Calculated properties

In$_{6}$Se$_{5}$S, ultrathin sheet, biaxial in-plane strain ε = -1.2% | DFT (PBEsol) | E$_{vac}$ − E$_{VBM}$: 6.15 eV
Sb$_{2}$SeTe$_{2}$, ultrathin sheet | RPBE | E$_{vac}$ − E$_{VBM}$: 4.94 eV
platinum(IV) sulfide, ultrathin sheet, biaxial in-plane strain ε = +1% | DFT (r2SCAN) | E$_{vac}$ − E$_{VBM}$: 6.63 eV
hafnium disulphide, ultrathin sheet, biaxial in-plane strain ε = +3% | DFT (PBEsol) | E$_{vac}$ − E$_{VBM}$: 6.45 eV
lead(II) sulfide, ultrathin sheet | DFT-LDA | E$_{vac}$ − E$_{VBM}$: 4.52 eV
Ge$_{2}$Sc$_{2}$S$_{5}$, ultrathin sheet | DFT (PBEsol) | E$_{vac}$ − E$_{VBM}$: 5.94 eV
SnPtSe$_{4}$, ultrathin sheet | PW91 | E$_{vac}$ − E$_{VBM}$: 5.95 eV
cobalt bromide, ultrathin sheet, biaxial in-plane strain ε = +3% | hybrid DFT (HSE06) | E$_{vac}$ − E$_{VBM}$: 7.34 eV
bismuth(III) telluride, ultrathin sheet | DFT (PBEsol) | E$_{vac}$ − E$_{VBM}$: 5.39 eV
ordered InSe$_{0.5}$S$_{0.5}$, ultrathin sheet | DFT (r2SCAN) (remark: doubtful) | E$_{vac}$ − E$_{VBM}$: 6.50 eV
molybdenum diselenide, ultrathin sheet, biaxial in-plane strain ε = -1% | DFT (PBEsol) | E$_{vac}$ − E$_{VBM}$: 5.32 eV
cupric fluoride, ultrathin sheet, biaxial in-plane strain ε = +1.2% | DFT (r2SCAN) | E$_{vac}$ − E$_{VBM}$: 8.02 eV
ordered MoS$_{1.5}$Te$_{0.5}$, ultrathin sheet, biaxial in-plane strain ε = +1.5% | DFT (PBEsol) | E$_{vac}$ − E$_{VBM}$: 5.51 eV
Bi$_{2}$InSbSe$_{6}$, ultrathin sheet | DFT (r2SCAN) (remark: doubtful) | E$_{vac}$ − E$_{VBM}$: 5.71 eV
stannous oxide, ultrathin sheet, ε = +1% along the shortest lattice translation, zero transverse strain | DFT (PBEsol) | E$_{vac}$ − E$_{VBM}$: 5.49 eV
Bi3SbSe6, sheet | hybrid DFT (HSE06) (remark: doubtful) | E$_{vac}$ − E$_{VBM}$: 6.06 eV
GaS, sheet, +0.8% uniaxial strain in its plane, at right angles to a shortest lattice vector | revPBE+D3(BJ) | E$_{vac}$ − E$_{VBM}$: 6.23 eV
molybdenum disulphide, ultrathin sheet, keeping the MoSe$_{2}$ lattice | DFT-LDA | E$_{vac}$ − E$_{VBM}$: 5.74 eV
ordered MoS$_{1.5}$Se$_{0.5}$, ultrathin sheet, biaxial in-plane strain ε = +0.5% | DFT (PBEsol) (remark: doubtful) | E$_{vac}$ − E$_{VBM}$: 5.60 eV
Al2SeS, sheet, on the lattice of Ga2SeS | hybrid DFT (HSE06) | E$_{vac}$ − E$_{VBM}$: 6.53 eV
BiSb$_{3}$Se$_{3}$Te$_{3}$, ultrathin sheet, uniaxial strain of +2% in the sheet plane, transverse to the shortest primitive vector | PBE+D3(BJ) (remark: doubtful) | E$_{vac}$ − E$_{VBM}$: 5.65 eV
Hg6Si2O7, sheet, +2.4% uniaxial strain along a shortest lattice vector, other dimensions held | DFT (PBE) | E$_{vac}$ − E$_{VBM}$: 5.62 eV
indium oxychloride, ultrathin sheet | hybrid DFT (HSE06) | E$_{vac}$ − E$_{VBM}$: 8.73 eV
BiGaTe$_{3}$, ultrathin sheet, keeping the BiSbTe$_{3}$ lattice | DFT-LDA (remark: doubtful) | E$_{vac}$ − E$_{VBM}$: 4.67 eV
tin(IV) selenide, ultrathin sheet | DFT (PBEsol) | E$_{vac}$ − E$_{VBM}$: 5.98 eV
HfSn$_{2}$S$_{4}$Se$_{2}$, ultrathin sheet, biaxial in-plane strain ε = -2.4% | DFT (PBE) (remark: doubtful) | E$_{vac}$ − E$_{VBM}$: 6.17 eV
ordered GaSe$_{0.5}$S$_{0.5}$, ultrathin sheet | HSE06@PBE (remark: doubtful) | E$_{vac}$ − E$_{VBM}$: 6.67 eV
ordered In$_{0.5}$Ga$_{0.5}$S, ultrathin sheet | DFT (PBEsol) (remark: doubtful) | E$_{vac}$ − E$_{VBM}$: 6.25 eV
ordered Sn$_{0.75}$Ge$_{0.25}$Se, ultrathin sheet | DFT-LDA (remark: doubtful) | E$_{vac}$ − E$_{VBM}$: 4.77 eV
MoSSe, ultrathin sheet | PBE0@PBE (remark: doubtful) | E$_{vac}$ − E$_{VBM}$: 6.56 eV
GeSSe, sheet | DFT (PBEsol) (remark: doubtful) | E$_{vac}$ − E$_{VBM}$: 5.58 eV
Mg$_{2}$SnBr$_{6}$, ultrathin sheet, biaxial in-plane strain ε = -1.5% | DFT (PBE) | E$_{vac}$ − E$_{VBM}$: 6.33 eV